Simulation summary

With rev-vdW-DF2, we obtain for Ru(CH3NC(CH3)NCH2) adsorbed on Ru(0001) (remark: this method missed its lab check) a reaction energy to form it from solid ruthenium and gaseous CH<sub>4</sub>, NH<sub>3</sub> and H<sub>2</sub> of 4.30 eV.

With rev-vdW-DF2, we obtain for MoBr<sub>2</sub> on Mo(111) (remark: this method missed its lab check) a formation energy, ΔE<sub>form</sub>, using solid Mo, HBr gas and H<sub>2</sub> gas as references of -4.45 eV.